Calculated properties

InGaZnO4 in the amorphous phase, Ga atom (bonded to 4 O at 1.81 to 1.86 Å), non-defective cell, melt-quench realization 8 by r2SCAN with semicore states (remark: such values missed their lab check; a learned potential made the glass; the sign means little, as η is near 1) → quadrupole interaction constant C_Q of the ⁷¹Ga nucleus -16.0 MHz